First-principles data

- intermetallic TaMo₇ (101̄0) (space group R3̄m, #166), 5.1 Å film: DFT (r2SCAN) density of states within about 0.2 eV of the Fermi energy 0.989 states/eV per atom
- Ni4Au2Si7 (space group C2/m), (001) surface, 14.9 Å film: DFT-LDA density of states within about 0.2 eV of the Fermi energy 0.369 states/eV per atom
- TiMo3Ga2C2 (space group P3m1), (11-20) surface, 6.1 Å film: DFT (r2SCAN) density of states within about 0.2 eV of the Fermi energy 0.708 states/eV per atom
- intermetallic FePdAl₂ (110) (space group P4/mmm, #123), 8.3 Å film: BEEF-vdW density of states within about 0.2 eV of the Fermi energy 0.655 states/eV per atom, near-EF spin polarization -27.11 %, maximum site-projected spin moment 1.590 Bohr magnetons
- Ca3Pd2Au, (110) film, about 7 Å thick: hybrid DFT (HSE06) density of states within about 0.2 eV of the Fermi energy 0.264 states/eV per atom
- calcium ruthenium phosphide CaRuP (space group P4/nmm, #129): MS-PBEl density of states within about 0.2 eV of the Fermi energy 0.648 states/eV per atom
- intermetallic LaPtPdGa₂ (space group P4/nmm, #129): HSE12s density of states within about 0.2 eV of the Fermi energy 0.588 states/eV per atom
- intermetallic Au₂AgZn (110) (space group P4/mmm, #123), 8.5 Å film: r2SCAN+D3(BJ) density of states within about 0.2 eV of the Fermi energy 0.267 states/eV per atom
- hafnium cobalt copper germanide Hf₂CoCuGe₂ (space group P3m1, #156), (112̄0) surface plane, 6.1 Å film: DFT (r2SCAN) density of states within about 0.2 eV of the Fermi energy 0.305 states/eV per atom, near-EF spin polarization 6.53 %, maximum site-projected spin moment 1.673 Bohr magnetons
- barium copper silicide Ba₃Cu₂Si₄ (space group C2/m, #12): r2SCAN+SOC density of states within about 0.2 eV of the Fermi energy 0.567 states/eV per atom
- intermetallic Ni₂AgIn₂, slab model of the (112̄0) surface, about 9 Å thick, with Pd for the outermost Ag: DFT (r2SCAN) (remark: doubtful) density of states within about 0.2 eV of the Fermi energy 0.507 states/eV per atom
- Al (112̄0) (space group R3̄m, #166), 11.4 Å film: vdW-DF-cx (remark: doubtful) density of states within about 0.2 eV of the Fermi energy 0.393 states/eV per atom
- cesium copper fluoride CsCuF₃ (space group P4/mbm, #127), (100) surface plane, 6.4 Å film: DFT (PBEsol) density of states within about 0.2 eV of the Fermi energy 0.197 states/eV per atom, near-EF spin polarization 5.92 %, maximum site-projected spin moment 0.158 Bohr magnetons
- lanthanum indium antimonide La₆In₂Sb, slab model of the (101̄0) surface, about 8 Å thick (on the ordered crystal's own axes): PBEsol+SOC density of states within about 0.2 eV of the Fermi energy 1.738 states/eV per atom
- calcium ruthenium nickel silicide CaRuNiSi₂ (space group I4̄m2, #119), (100) surface plane, 4.0 Å film: DFT (r2SCAN) (remark: doubtful) density of states within about 0.2 eV of the Fermi energy 0.675 states/eV per atom
- intermetallic Ba₂MgSn₆ (112̄0) (space group P3̄m1, #164), 6.9 Å film: DFT (r2SCAN) density of states within about 0.2 eV of the Fermi energy 0.485 states/eV per atom
- La3BiSe2 (space group P-3m1), (10-10) surface, 3.8 Å film: DFT (r2SCAN) (remark: doubtful) density of states within about 0.2 eV of the Fermi energy 0.157 states/eV per atom
- intermetallic Ba₅Mg₄Ga, slab model of the (110) surface, about 9 Å thick ({110} on the underlying cubic axes), with Sn for the outermost Ga: SG4 density of states within about 0.2 eV of the Fermi energy 1.050 states/eV per atom
- AgIn4 (space group I4/m), (001) surface, 7.3 Å film: DFT (PBEsol) (remark: doubtful: the cell's symmetry or starting geometry may have kept it from a lower structure) density of states within about 0.2 eV of the Fermi energy 0.535 states/eV per atom
- palladium nickel antimonide Pd₂NiSb₆ (space group P3̄1m, #162), (101̄0) surface plane, 17.2 Å film: DFT (r2SCAN) density of states within about 0.2 eV of the Fermi energy 0.507 states/eV per atom
- Rh5Si3 (space group Pbam), (010) surface, 5.1 Å film: OFR2 density of states within about 0.2 eV of the Fermi energy 0.672 states/eV per atom
- CaRu2C2 (space group I4/mmm): TM density of states within about 0.2 eV of the Fermi energy 0.382 states/eV per atom
- palladium telluride Pd₂Te (space group I4/mmm, #139): vdW-DF3-opt2 density of states within about 0.2 eV of the Fermi energy 0.477 states/eV per atom, Fermi velocity averaged over the Fermi surface 7.620 10⁵ m/s
- intermetallic CuInSn (space group F4̄3m, #216): HISS density of states within about 0.2 eV of the Fermi energy 0.301 states/eV per atom, Fermi velocity averaged over the Fermi surface 13.47 10⁵ m/s